First-principles data

We ran r2SCAN+rVV10 on CaMg12 (I4/mmm) and found that its net magnetization is 0.00 Bohr magnetons per atom.

When Ca2V3O8 (C2/m) is calculated with r2SCAN+U (remark: the magnetic order is undecided), the net magnetization is 0.23 Bohr magnetons per atom.

We ran r2SCAN on Cu2MgSiS4 (I-42m) and found that its net magnetization is 0.00 Bohr magnetons per atom.

We ran r2SCAN on K2Cu2ThS4 (C2/m) and found that its net magnetization is 0.00 Bohr magnetons per atom.

When Tl2Zr3Se6 (C2/m) is calculated with r2SCAN, the net magnetization is 0.00 Bohr magnetons per atom.

We ran r2SCAN on Sc2Ti3Si4 (P21/c) and found that its net magnetization is 0.00 Bohr magnetons per atom.

When ZrNb2N4 (Cmcm) is calculated with r2SCAN, the net magnetization is 0.00 Bohr magnetons per atom.

We ran r2SCAN on ErZrN2 (R-3m) (remark: 4f moments left out) and found that its net magnetization is 0.00 Bohr magnetons per atom.

When Y3RhGa3 (C2/m) is calculated with r2SCAN, the net magnetization is 0.00 Bohr magnetons per atom.

We ran r2SCAN on ordered Ba0.5Ca0.5ZrO3 (I4mm) and found that its net magnetization is 0.00 Bohr magnetons per atom.

We ran r2SCAN on V4GaN2 (Cmcm) and found that its net magnetization is 0.00 Bohr magnetons per atom.

When CaZrSi2O7 (C2) is calculated with r2SCAN+rVV10, the net magnetization is 0.00 Bohr magnetons per atom.

When KAuO (I4/mmm) is calculated with r2SCAN, the net magnetization is 0.00 Bohr magnetons per atom.

We ran r2SCAN+rVV10 on MgTe (F-43m) and found that its net magnetization is 0.00 Bohr magnetons per atom.

We ran r2SCAN+rVV10 on CaSbS2Br (Pnma) and found that its net magnetization is 0.00 Bohr magnetons per atom.

We ran r2SCAN on Na3Mo2N5 (I41) and found that its net magnetization is 0.00 Bohr magnetons per atom.

We ran r2SCAN+U on AcVO4 (P21/c) and found that its net magnetization is 0.00 Bohr magnetons per atom.

We ran r2SCAN on La2ZnO4 (Pnma) and found that its net magnetization is 0.00 Bohr magnetons per atom.

When high-temperature BaSiO3 is calculated with HSE06, the net magnetization is 0.00 Bohr magnetons per atom.

When CuCd2GaSe4 (I-42m) is calculated with HSE06+D3, the net magnetization is 0.00 Bohr magnetons per atom.

When AlWO4 (C2/m) is calculated with r2SCAN+U, the net magnetization is 0.00 Bohr magnetons per atom.

We ran r2SCAN on HfNbCu (P4/nmm) and found that its net magnetization is 0.00 Bohr magnetons per atom.

We ran r2SCAN+rVV10 on Ba3ZrO5 (I4/mcm) and found that its net magnetization is 0.00 Bohr magnetons per atom.

When MgNi7B16O32 (C2) is calculated with r2SCAN+U, the net magnetization is 0.04 Bohr magnetons per atom.